{"formula": "Hf2Nb2C2PN", "sg": "I4/mmm", "case": "neutral vacant phosphorus site, pure-element reservoirs, 32-atom supercell", "xc": "PET-OMat-S (machine-learned potential)", "E_form [eV]": -0.25}